First-principles data

HSE06 hybrid DFT predicts that BeClF (Pna21) has a computed VBM–CBM gap of 8.04 eV.
As measured, NSF (P-421c) has a density of 2.326 g/cm³. r2SCAN+D4 gives NSF (P1, #1) a density ρ of 2.04 g/cm3.
r2SCAN+rVV10 gives Cs2K3AgAs2 (C222_1, #20) a computed direct gap Eg^dir of 0.74 eV.
r2SCAN+rVV10 predicts that Cr(BF4)F (P2/c, #13) has a net magnetization of 0.00 μ_B/atom.